Computed values

ScSb$_3$SeTe$_5$ (Cm) by LDA -> formation enthalpy -0.35 eV per atom
Bi2RuFeO6 (R3) by r²SCAN (remark: doubtful: it includes the strain energy of another functional's geometry) -> formation enthalpy -1.26 eV per atom
BaCaTi2O6 (Imm2) by GGA-PBEsol -> formation enthalpy -3.21 eV per atom
InAl3PAs3 (R3m) by GGA-PBE -> formation enthalpy -0.42 eV per atom
ordered Ga$_{0.875}$Al$_{0.125}$P$_{0.25}$As$_{0.75}$ (R3) by r2SCAN+D3(BJ) -> formation enthalpy -0.32 eV per atom
ordered In$_{0.5}$GaAl$_{0.5}$O$_3$ (Cm) by r²SCAN (remark: doubtful: it includes the strain energy of another functional's geometry) -> formation enthalpy -2.21 eV per atom
Ba$_2$SnPbO$_6$ (barium tin lead oxide) (P4/mmm) by PW91 (remark: doubtful: it includes the strain energy of another functional's geometry) -> formation enthalpy -1.94 eV per atom
Ag$_4$VF$_7$ (silver vanadium fluoride) (Cm) by PBE+U -> formation enthalpy -1.85 eV per atom
Al3InGa2N6 (P3m1) by GGA-PBEsol -> formation enthalpy -0.87 eV per atom
GaSc2InN4 (P4/mmm) by GGA-PBEsol -> formation enthalpy -0.95 eV per atom
ordered W$_{0.75}$Mo$_{0.25}$TiSi$_2$ (Pm) by LAK (remark: doubtful: it includes the strain energy of another functional's geometry) -> formation enthalpy -0.31 eV per atom
Nb$_2$Ta$_2$CN$_3$ (P$\bar{6}$m2) by GGA-PBE -> formation enthalpy -0.83 eV per atom
W4N3 (I4/mmm) by GGA-PBE (remark: doubtful: it includes the strain energy of another functional's geometry) -> formation enthalpy 0.08 eV per atom
GeSi$_5$C$_6$ (P3m1) by optB86b-vdW (remark: doubtful: it includes the strain energy of another functional's geometry) -> formation enthalpy -0.17 eV per atom
EuYRu4Al6 (P6/mmm) by MACE-MPA-0 (machine-learned potential) -> formation enthalpy -0.52 eV per atom
Cd4MnSe5 (R3m) by revPBE (remark: doubtful: it includes the strain energy of another functional's geometry) -> formation enthalpy -0.56 eV per atom
B$_4$N$_3$P (Amm2) by rVV10 -> formation enthalpy -0.59 eV per atom
cubic PbRbI$_3$ (Pm$\bar{3}$m) by MACE-MPA-0+D3(BJ) (machine-learned potential) -> formation enthalpy -1.21 eV per atom
zinc-blende MnSb by GGA-PBEsol -> formation enthalpy 0.60 eV per atom; vs expt.: MnSb (hexagonal, P63/mmc): formation enthalpy = -27.2 kJ/mol (298 K)
W$_3$TiSi$_8$ (tungsten titanium silicide) (Immm) by PET-OMat-S (machine-learned potential) -> formation enthalpy -0.36 eV per atom
YLu$_2$AlN$_4$ (yttrium lutetium aluminum nitride) (R3m) by r²SCAN -> formation enthalpy -1.74 eV per atom
DyNi₂Sb₂ (P4/nmm) by GGA-PBE -> formation enthalpy -0.56 eV per atom
Ni-Co-Pt compound Ni$_2$Co$_5$Pt$_3$ (P3m1) by GGA-PBE (remark: doubtful: it includes the strain energy of another functional's geometry) -> formation enthalpy 0.07 eV per atom
GeSi$_5$ (P3m1) by RPBE -> formation enthalpy 0.01 eV per atom
ordered Hg$_{0.5}$Zn$_{0.5}$S$_{0.5}$Se$_{0.5}$ (R3m) by GGA-PBEsol -> formation enthalpy -0.41 eV per atom
Cs$_4$ZrSnI$_{12}$ (cesium zirconium tin iodide) (R$\bar{3}$m) by MACE-MPA-0 (machine-learned potential) -> formation enthalpy -1.27 eV per atom
ZnMnAs (zinc manganese arsenide) (P4/nmm) by SevenNet-l3i5 (machine-learned potential) -> formation enthalpy 0.01 eV per atom
KBiZr2O6 (Pmm2) by LDA (remark: doubtful: it includes the strain energy of another functional's geometry) -> formation enthalpy -2.85 eV per atom
WSiC$_2$ (P3m1) by r2SCAN+rVV10 (remark: doubtful: it includes the strain energy of another functional's geometry) -> formation enthalpy 0.17 eV per atom
Hg6S3Te2Se (P31m) by revPBE+D3 -> formation enthalpy -0.28 eV per atom
BeZnO$_2$ (beryllium zinc oxide) (P3m1) by GGA-PBE -> formation enthalpy -1.93 eV per atom
PbSi5Ge6 (C2) by SevenNet-l3i5 (machine-learned potential) -> formation enthalpy 0.09 eV per atom